Calculated properties

Compound	Space group	Case	experimental value	Functional	Remark	Result
CoV	Pm-3m	+1% uniaxial strain along [110]	-	DFT-PBEsol	-	mL (most magnetic element) 0.037 μB; strain energy 0.599 meV atom⁻¹; uniaxial stress (+ tensile, − compressive) 1.876 GPa
IrSn4	Ccce	+2% uniaxial strain along [001]	-	DFT-PBEsol	doubtful	average DOS within approximately ±0.2 eV of the Fermi level 0.430 states/eV per atom; strain energy 3.544 meV atom⁻¹
wurtzite InAs	P63mc	+2.25% shear strain between [0001] and [1-100]	-	DFT-PBEsol	-	strain energy 0.908 meV atom⁻¹; shear component of the stress tensor 0.463 GPa
Hf3Zr3S2Se10	Cm	-	-	SevenNet-l3i5 (machine-learned potential)	doubtful: it includes the strain energy of another functional's geometry	enthalpy of formation -1.36 eV atom⁻¹
CoNi5	C2/m	+2% biaxial strain in the (001) plane	-	WC	-	average DOS within approximately ±0.2 eV of the Fermi level 1.329 states/eV per atom; DOS spin polarization near EF -75.23 %; largest atomic spin magnetic moment 1.768 μB
HfZr2Pt4Ge2Si2	Immm	-	-	PET-OMat-S (machine-learned potential)	-	minimum optical phonon frequency ω_min at the Γ point (imaginary modes negative) 36.44 1/cm
BaAg2MnS4	I222	+0.75% shear strain between [001] and [100]	-	DFT-PBEsol	-	total magnetic moment per atom 0.39 μB/atom
YScCu2O4	P-3m1	-3.6% biaxial strain in the (0001) plane	-	DFT-PBEsol	doubtful	direction-averaged hole mass mh (harmonic mean) 1.476 m₀
VCrP8	C2	on the lattice of TiCrP8	-	DFT-r2SCAN	doubtful	nearest-neighbor distance averaged over all atoms 2.242 Å; mean distance between the vanadium site and the 6 closest atoms 2.439 Å
BaAu5Zn	I-4m2	-	-	MACE-MPA-0 (machine-learned potential)	-	enthalpy of formation -0.38 eV atom⁻¹
Sb2As2Te3	Pm	-	-	rev-vdW-DF2	-	mean atomic volume 29.1 Å^3/atom
MgCd2SSe2	Cm	-	-	DFT-HSE06	-	mean atomic volume 26.8 Å^3/atom
V7Ge	Pm-3	-	-	RPA@r²SCAN	-	enthalpy of formation -0.19 eV atom⁻¹
RhSn2	I4/mcm	-1% biaxial strain in the (110) plane	-	MGGAC	-	average DOS within approximately ±0.2 eV of the Fermi level 0.359 states/eV per atom
K2NiF4-type Ca2SiO4	-	at 16 GPa	Ca2SiO4 (β (larnite), P21/c) at ambient pressure: refractive index = 1.715 (at 589 nm)	HSE06+BSE	-	refractive index at λ = 589 nm from the Bethe–Salpeter equation 1.962
RbKCu2C4	P-4m2	at 6 GPa	-	DFT-r2SCAN	-	conduction-band effective mass 0.28 m₀